Simulation summary

compound	system	functional	remark	result
aqueous conversion of [Zn(C2HO4)(H2O)4]⁺ (octahedral, singlet, ligand bound by 2 carboxyl O, protonated at carboxyl O) to [Zn(C2HO4)(H2O)5]⁺ (octahedral, singlet, ligand bound by 1 carboxyl O, protonated at carboxyl O)	balanced by liquid water; ligand, in any protonation state: oxalate	r2SCAN-D4/SMD//B3LYP-D4 with no outer waters	not checked against measurements	standard Gibbs energy change at 25 °C 4.3 kJ/mol
the reaction SiOH* → OH* + Si* on Mo(111)	-	rev-vdW-DF2	this method missed its lab check	activation barrier from the adsorbed reactant 0.25 eV